Simulation summary

Mo on Si's site near the interface of amorphous SiO2 on monolayer MoS2, 4.2 Å into the amorphous SiO2 from interface 2, at a site bonded to 4 O by TASK (remark: one site in one model; shallow levels aren't counted) → stable charge with the Fermi level at the VBM of monolayer MoS2 1 e, stable charge with the Fermi level at the CBM of monolayer MoS2 0.00 e